At the ωB97M-V//PBE0-D3(BJ) level, the gas-phase reaction Ti(OEt)4 + HF → TiF(OEt)3 + EtOH (remark: not checked against measurements) shows a reaction enthalpy at 298 K of -48.5 kJ/mol, a Gibbs energy of reaction at 298 K and 1 bar of -53 kJ/mol, a Gibbs energy of reaction at 500 K and 1 bar of -59 kJ/mol and a Gibbs energy of reaction at 700 K and 1 bar of -65 kJ/mol.
According to optB88-vdW//PBE0-D3(BJ), the gas-phase reaction RuH2(PF3)4 → RuH2(PF3)3 + PF3 (remark: the same calculation in ωB97M-V missed its lab check) has a reaction enthalpy at 298 K of 166.6 kJ/mol.
According to r2SCAN-D4//PBE0-D3(BJ), the gas-phase reaction TiCp2HMe → TiCp2 + CH4 (remark: not checked against measurements) has a reaction enthalpy at 298 K of 9.8 kJ/mol.
According to PW6B95-D3(BJ)//ωB97X-D3(BJ), gas-phase abstraction from Ti(CH<sub>3</sub>)Cl<sub>3</sub> by atomic hydrogen to form Ti(CH<sub>3</sub>)Cl<sub>2</sub> and HCl (remark: the same calculation in ωB97M-V missed its lab check on transition metals' reaction enthalpies) has a reaction enthalpy at 298 K of -28.9 kJ/mol.
At the CCSD(T)//ωB97X-D3(BJ) level, the protonolysis reaction Al(CH<sub>3</sub>)<sub>2</sub>Cl(g) + H<sub>2</sub>O<sub>2</sub>(g) → Al(CH<sub>3</sub>)<sub>2</sub>(OOH)(g) + HCl(g) shows a reaction enthalpy at 298 K of 11.6 kJ/mol.
At the PW6B95-D3(BJ)//ωB97X-D3(BJ) level, the gas-phase reaction of WF<sub>6</sub> with Al(N(CH<sub>3</sub>)<sub>2</sub>)3 giving W(N(CH<sub>3</sub>)<sub>2</sub>)F<sub>5</sub> and Al(N(CH<sub>3</sub>)<sub>2</sub>)2F by ligand exchange (remark: not checked against measurements) shows a reaction enthalpy at 298 K of -92.5 kJ/mol.
According to r2SCAN-D4//ωB97X-D3(BJ), the gas-phase reaction WF6 + Si(OH)(NH2)3 → W(OSi(NH2)3)F5 + HF (second reactant: a molecular model of a silanol on nitride; surface modeled: silicon nitride) (remark: not checked against measurements) has a reaction enthalpy at 298 K of -23.9 kJ/mol.
According to ωB97M(2)//PBE0-D3(BJ), the gas-phase reaction Rh(C5Me5)(chd) + H2 → RhH(chd) + C5Me5H (chd: 1,3-cyclohexadiene) (remark: not checked against measurements; far from the other functionals) has a reaction enthalpy at 298 K of 281.9 kJ/mol.